Simulation summary

crystal & system & method & remark & result \\
\hline
Cu(001)/TiO2-terminated BaTiO$_3$(001) & - & r2SCAN+rVV10 & this method failed a lab check: a work of adhesion's change between two substrates & work of separation (WoS) 1.34 J/m²; metal–substrate work of adhesion W$_a$ (not exceeding 2σ_metal) 1.34 J/m²; contact angle 110 ° \\
Al$_{0.625}$Ga$_{0.375}$As$_{0.375}$P$_{0.625}$/In$_{0.25}$Ga$_{0.75}$As$_{0.25}$P$_{0.75}$ heterojunction, pseudomorphic on GaP(110) & - & HSE06+SOC & - & ΔE$_c$ (In$_{0.25}$Ga$_{0.75}$As$_{0.25}$P$_{0.75}$ relative to Al$_{0.625}$Ga$_{0.375}$As$_{0.375}$P$_{0.625}$) 0.021 eV; ΔE$_v$ (Al$_{0.625}$Ga$_{0.375}$As$_{0.375}$P$_{0.625}$ relative to In$_{0.25}$Ga$_{0.75}$As$_{0.25}$P$_{0.75}$) -0.418 eV; calculated band gap of Al$_{0.625}$Ga$_{0.375}$As$_{0.375}$P$_{0.625}$ 1.839 eV; calculated band gap of In$_{0.25}$Ga$_{0.75}$As$_{0.25}$P$_{0.75}$ 1.441 eV \\
Pm-3m Ni3Si(110) on R-3m B6As(10-11) & - & r2SCAN+rVV10 & this method failed a lab check: work of separation & work of interfacial separation 3.65 J/m² \\
cubic TiN(100) with a FeSi-type PdGa(100) overlayer & - & r2SCAN+rVV10 & - & work of interfacial separation 1.41 J/m²; shortest nearest-neighbor distance across the interface 2.20 Å; Φ(PdGa) − Φ(TiN) 1.61 eV \\
trigonal Te(10$\bar{1}$0) with an orthorhombic LaOS(201) overlayer & - & r2SCAN+rVV10 with HSE06 band edges & - & ΔE$_v$ (LaOS relative to Te) -0.35 eV; ΔE$_c$ (LaOS relative to Te) 1.76 eV \\
orthorhombic MoGe$_2$(001)/cubic ScAuSn(110) & - & r2SCAN+rVV10 with HSE06 band edges & this method failed a lab check: a barrier's change between two metals on one substrate & Φ$_{Bn}$ 0.29 eV; Φ$_{Bp}$ -0.14 eV \\
PtGe$_2$(100)/Ge(001) contact with Sb dopant atoms on interfacial Ge sites & areal density 1.55 × 10¹⁴ cm⁻² & r2SCAN & the Fermi level reaches a band edge; a lone dopant may differ; an idealized interface; this method failed its lab check & electron SBH 0.38 eV; barrier height for hole injection from the contact -0.03 eV \\
rhombohedral double perovskite Ba$_2$BiSbO$_6$(11$\bar{2}$0) with a L12 ThRh$_3$(110) overlayer & - & r2SCAN+rVV10 & - & shortest nearest-neighbor distance across the interface 2.13 Å; interface dipole potential 0.07 eV \\
Ag2BaSnSe4(010) (I222)/AlAs(111)A (F-43m) & - & r2SCAN+rVV10 with HSE06 band edges & - & ΔE$_v$ (Ag$_2$BaSnSe$_4$ relative to AlAs) 1.38 eV; ΔE$_c$ (Ag$_2$BaSnSe$_4$ relative to AlAs) 0.27 eV \\
P-4m2 CdZnTe2(112) [zincblende (110)] on F-43m AlSb(110) & - & r2SCAN+rVV10 & not checked against measurements & ΔE$_v$ (CdZnTe$_2$ relative to AlSb) -0.35 eV; ΔE$_c$ (CdZnTe$_2$ relative to AlSb) -0.49 eV \\
cubic GeTe(100) with a trigonal Ta$_2$C(01$\bar{1}$1) overlayer & - & r2SCAN+rVV10 & this method failed a lab check: work of separation & work of interfacial separation 2.07 J/m² \\
Nb$_2$AlC/GaP(001) Schottky contact & - & r2SCAN with HSE06 band edges & this method failed its lab check & Φ$_{Bn}$ 0.98 eV; Φ$_{Bp}$ 1.25 eV \\
boron substitutional impurity on the silicon site at the interface between Mo(110) and 4H-SiC(0001) & areal density 1.22 × 10¹⁴ cm⁻² & HSE06 & the reference site may not be converged; a lone dopant may differ; an idealized interface; the same calculation in r2SCAN failed its lab check on Si and Ge & dopant segregation energy, 4H-SiC bulk to interface -1.42 eV \\
Mn5Si3-type Ti$_5$Si$_3$(0001) with a hexagonal Ru(0001) overlayer & - & r2SCAN+rVV10 & - & work of interfacial separation 5.26 J/m²; shortest nearest-neighbor distance across the interface 2.41 Å; Φ(Ru) − Φ(Ti$_5$Si$_3$) 0.55 eV \\
HfSi$_2$/AlP(001) Schottky contact & - & r2SCAN with HSE06 band edges & this method failed a lab check: a barrier's change between two contacts on one III–V crystal; this method failed a lab check: a barrier's change between two nitrides or other such compounds on Si or Ge & Φ$_{Bn}$ 0.58 eV; Φ$_{Bp}$ 1.67 eV \\
a-Al$_2$O$_3$ with a crystalline MoW overlayer, with 4.5 O/nm² at the interface & - & r2SCAN & a learned potential made the glass; this method failed its lab check & effective work function (EWF) 4.471 eV \\